Calculated properties

NbZr3C2N2 (P-6m2), (11-20)-oriented surface, t_film = 7.9 Å
functional: PET-OMat-S (machine-learned potential)
surface formation energy: 2.47 J m⁻²

TlY3 (R-3m), substitutional Sn on the Tl site (SnTl), biaxial ε∥ = +0.75% on (111), doping level 1/9
functional: MACE-MPA-0 (machine-learned potential)
ΔE_sub: -0.90 eV

Cu2NiAg3Al2 (Pm)
functional: PBEsol
DOS within ~0.4 eV of EF: 0.365 states/eV per atom
alloy formation enthalpy from the Pmm2 parent compounds Cu3Ag3Al2 and Ni3Ag3Al2: -5.741 meV/atom

K2BC3N3 (Fdd2), substitutional Ge on the N site (GeN) (5-fold site), 1 out of 12
functional: r2SCAN+D3(BJ)-ATM
ΔE_sub: 3.86 eV

IrBa2O3 (Immm), (010)-oriented surface, t_film = 8.0 Å
functional: HSE06
remark: doubtful: it includes the strain energy of another functional's geometry
surface formation energy: 0.94 J m⁻²

RuIrCo3 (Imm2), (010) surface, 3.5 Å film
functional: HSE06
remark: doubtful: the cells may be in different spin or electronic states, so their differences needn't come from the stated change
vacuum work function: 4.54 eV

GaFe2Mn (Immm), (010)-oriented surface, t_film = 10.0 Å
functional: PBEsol
DOS within ~0.2 eV of EF: 0.928 states/eV per atom
spin polarisation in the vicinity of the Fermi level: -11.95 %
largest local magnetic moment (spin contribution): 3.456 μB

Hf4O3N2 (C2/m)
functional: r2SCAN
ρ: 12.08 g/cm^3
average distance from each atom to its closest neighbor: 2.154 Å
a: 9.878 Å
b: 4.385 Å
c lattice constant: 6.959 Å
cell angle beta (conventional cell): 133.9 deg

AlIn8, (100)-oriented slab, approx. thickness 10 Å, Ga instead of the outermost In
functional: HSE06
calculated Eg: 0.00 eV

CsGdMnSe3 (Cmcm), Sb substituting for Se (next to 2 Mn), 1 in 18
functional: HSE06
remark: not the ground state
calculated max. energy gap near EF: 1.007 eV
total spin moment per cell: 71 μB
largest local magnetic moment (spin contribution): 6.895 μB

NbZr4N5 (R-3m), neutral C interstitial defect (C(i)), supercell size: 30 atoms, reference: pure elements
functional: PBEsol
E_form: 4.25 eV

Ru4CrV3 (Im-3m)
functional: LDA
remark: doubtful: it includes the strain energy of another functional's geometry
ΔHf: -0.08 eV/atom

Tl2VF4 (I4/mmm)
functional: PBEsol+DMFT
maximum dynamically screened moment of a d shell in the paramagnetic state: 2.954 μB
max. d-shell μ_inst: 3.000 μB

CuIrHfSc (F-43m), (110)-oriented surface, t_film = 4.5 Å
functional: SevenNet-0 (machine-learned potential)
surface formation energy: 1.17 J m⁻²

GaCuPt2Sr (I-4m2), substitutional Pd on the Cu site (PdCu), 1 out of 5
functional: r2SCAN
DOS within ~0.4 eV of EF: 0.410 states/eV per atom

La5Tl3 (I4/mcm)
functional: PBEsol
ΔHf: -0.39 eV/atom

Sn3InAg (C2/m), (001)-oriented surface, t_film = 17.4 Å
functional: PBEsol
surface formation energy: 0.58 J m⁻²

SiGe (Pmma), (100)-oriented surface, H-terminated 7.8 Å slab
functional: r2SCAN+SOC
conduction band minimum below the vacuum level: 3.34 eV

Ni5Cr3 (Cmmm), neutral missing Cr atom (VCr) (next to 2 Cr and 10 Ni), 32-atom supercell, Ni-rich conditions
functional: PET-OMat-S (machine-learned potential)
E_form: 1.47 eV

AlCuNiPt (Pmmm), neutral missing Cu atom (VCu), 32-atom supercell
functional: HSE06
DOS within ~0.4 eV of EF: 0.251 states/eV per atom

CuIrSc2 (P4/mmm), neutral Ir-on-Cu antisite (IrCu), supercell size: 32 atoms, reference: pure elements
functional: r2SCAN
E_form: -1.74 eV

CoMn2Cr (P4/mmm), neutral Mn-on-Co antisite (MnCo), 32-atom supercell
functional: r2SCAN
remark: doubtful
greatest distance moved by any host atom: 0.087 Å

Ti7C3N4 (R-3m), substitutional Zr on the Ti site (ZrTi) (site 2 of 4), 14.3% Zr doping
functional: HSE03
DOS within ~0.4 eV of EF: 0.260 states/eV per atom

Sn4AuPdAg (P2/m)
functional: PBEsol
DOS within ~0.4 eV of EF: 0.379 states/eV per atom
alloy formation enthalpy from the R-3m parent compounds Pd2AuSn4 and Ag2AuSn4: 5.457 meV/atom

benitoite-type BaSi4O9, substitutional Se on the Si site (SeSi) (6-fold site), 1 out of 8
functional: HSE06
remark: doubtful: it includes the strain energy of another functional's geometry
ΔE_sub: 8.58 eV

InPd3 (Fmmm)
functional: HSE03
DOS within ~0.4 eV of EF: 0.324 states/eV per atom

hcp Ba, (0001)-oriented surface, t_film = 10.7 Å
functional: r2SCAN
surface formation energy: 0.33 J m⁻²

Pt18Fe4CrV (I4/mmm)
functional: r2SCAN
remark: not the ground state
volume: 14.7 Å³ per atom

Al9CuNiPt4 (Cm), neutral missing Al atom (VAl) (site 1 of 9), 45-atom supercell
functional: r2SCAN
DOS within ~0.4 eV of EF: 0.430 states/eV per atom

Zn2HgS2Te (P3m1), substitutional Se on the S site (SeS) (site 2 of 4), 6.25% Se doping
functional: HSE06
remark: doubtful: the cells may differ in a second way, such as a distortion that only some of them made, so their differences needn't come from the stated change
calculated max. energy gap near EF: 0.298 eV
calculated energy gap between occupied and unoccupied states: 0.298 eV

Al4RhIr3 (I4/mmm)
functional: PET-OMAD-S (machine-learned potential)
remark: without LO-TO splitting
highest-frequency Γ mode without LO–TO splitting: 418 cm-1

Sn3Ge3N8 (Imm2)
functional: HSE06
electron effective mass: 0.17 m_e